Formula, Space group, Functional, Remark, Net moment [μB per atom]
Ca3Fe2Zr2SiO12, I41/acd, r²SCAN+U, -, 0.0
SnTe, F-43m, HSEsol, -, 0.0
cadmium beryllium oxide CdBeO2, I-42d, r²SCAN+rVV10, -, 0.0
Re3Ni intermetallic, Pm-3m, r2SCAN meta-GGA, -, 0.0
A15 Nb3Bi, -, r2SCAN meta-GGA, -, 0.0
copper cadmium gallium sulfide CuCdGaS3, Cm, HSE06+D3, -, 0.0
Pd3Ag4, Immm, r2SCAN meta-GGA, -, 0.0
Cu2C3S3, P-1, r²SCAN+rVV10, -, 0.0
potassium nickel germanide KNi2Ge2, I4/mmm, r2SCAN meta-GGA, -, 0.0
ordered SbTe0.5S2.5, Pmmn, r²SCAN+rVV10, -, 0.0
CdIn2GeAs4, I-42m, HSE06+D3, -, 0.0
La4Au2O, Cmce, r²SCAN+rVV10, -, 0.0
Ga27As26N, P1, HSEsol, -, 0.0
Sr2PtZn intermetallic, R3m, r²SCAN+rVV10, -, 0.0
Ti15TcS32, Cm, r²SCANh, the magnetic order is undecided, 0.1
Ag4CdGe2S7, Cc, r2SCAN meta-GGA, -, 0.0
Pt15AlSn4 intermetallic, P4/mmm, r2SCAN meta-GGA, -, 0.0
ordered Mg1.5Cd1.5Ag, P-62m, r2SCAN meta-GGA, -, 0.0
praseodymium nickel germanide PrNiGe, I4_1md, r2SCAN meta-GGA, 4f moments left out, 0.0
AlB2-type CrB2, P6/mmm, r2SCAN meta-GGA, -, 0.0
titanium tantalum nitride TiTaN, Pmn2_1, DFT (PBEsol), -, 0.0
tantalum molybdenum telluride Ta2MoTe6, C2/m, r²SCAN+D4, -, 0.0
Fe5GaAl2, I4/mmm, OFR2, -, 0.6
zirconium niobium carbide ZrNbC2, R-3m, r2SCAN meta-GGA, -, 0.0
silver zinc gallium sulfide AgZnGaS3, C222_1, r2SCAN meta-GGA, -, 0.0
Cr7(PO4)6, P-1, r²SCANh, -, 0.0
NbSiSb, P4/nmm, DFT (PBEsol), -, 0.0
BaSrFe4O8, P-31m, r²SCAN+U, -, 0.0
Pt2GeBi3, P2_1, r2SCAN meta-GGA, -, 0.0
lutetium bismuth oxide LuBiO4, P42_12, r²SCANh, -, 0.0
DyIrSi, Pnma, r2SCAN meta-GGA, 4f moments left out, 0.0
La36W5AsO72, P-1, r2SCAN meta-GGA, the magnetic order is undecided, 0.0